Q: What does DFT-HSE06 give for Li2CdGeSe3Te (space group Cm, no. 8)?
A: The calculated E_g^dir is 1.968 eV.